Calculated properties

PBEsol at r2SCAN's lattice run on zinc-blende gallium arsenide (No. 216), substitutional B on the As site, defect charge -2, local symmetry Td finished: average distance between the defect B and its 4 neighbouring Ga atoms in a supercell of 64 lattice sites sampled at a single k-point = 2.082 Å